Crystal	Symmetry	System	Functional	Remark	Result	measured
Y4P2S3	P-6m2	F substituting for S, 1 in 9	LDA	-	substitution energy -2.79 eV	-
orthorhombic Na<sub>3</sub>HfF<sub>8</sub>	Cmcm	H<sub>i</sub><sup>×</sup>, supercell size: 24 atoms, reference: pure elements	AM05	doubtful: it includes the strain energy of another functional's geometry	formation energy -3.88 eV	-
orthorhombic In<sub>2</sub>GaAs<sub>2</sub>Sb	Imm2	(010) face, t<sub>film</sub> = 13.1 Å	PBEsol+D3(BJ)	-	calculated band gap 0.49 eV	-
hexagonal HfRe<sub>2</sub>	P6<sub>3</sub>/mmc	(10-10) face, t<sub>film</sub> = 9.0 Å	r²SCAN	-	density of states within about 0.2 eV of the Fermi level 0.841 states/eV per atom	-
orthorhombic PbCaO<sub>2</sub>	Pmma	(100) face, t<sub>film</sub> = 4.9 Å	LAK	-	electron affinity 1.35 eV	-
monoclinic CdMgZn<sub>2</sub>S<sub>2</sub>Se<sub>2</sub>	P2	-	PET-OMat-S (machine-learned potential)	-	bulk modulus 55 GPa	-
α-iron	-	(001) face, t<sub>film</sub> = 12.6 Å	MEAM (force field)	-	surface energy 2.51 J/m2	Fe (bcc, Im-3m): mean surface energy 2.1 J/m²
zinc blende gallium bismuthide	-	Bi<sub>i</sub><sup>×</sup>, 32-atom simulation cell	PBEsol	-	density of states within about 0.4 eV of the Fermi level 0.168 states/eV per atom	-